Calculated properties

Formula & Symmetry & Method & Result \\
\hline
Nb2 Ti1 & Fd$\bar{3}$m & PBEsol & D(E) averaged from about 0.2 eV below to about 0.2 eV above E$_{F}$ 2.032 states/eV per atom; orientationally averaged unscreened plasma frequency 4.391 eV; ⟨ρλ⟩ (orientational average) 6.727 10⁻¹⁶ Ω m² \\
Hf1 Nb1 Te6 Zr1 & P3m1 & LDA & D(E) averaged from about 0.2 eV below to about 0.2 eV above E$_{F}$ 0.498 states/eV per atom \\